Calculated properties

compound, space group, theory, result
Na3RhF7, Cm, r2SCAN shifted to the HSE06 gap, "n∞ 1.60; electronic dielectric constant 2.56; optical constant n at 589 nm 1.93; long-wavelength refractive-index anisotropy 0.155; birefringence at a wavelength of 589 nm 0.775; E_onset (direct absorption, α = 1/μm) 2.15 eV"
RbCdAuS2, P2/c, r2SCAN+rVV10 shifted to the HSE06 gap, n∞ 2.23; electronic dielectric constant 4.98; optical constant n at 589 nm 2.34; long-wavelength refractive-index anisotropy 0.040; birefringence at a wavelength of 589 nm 0.039; V-number 15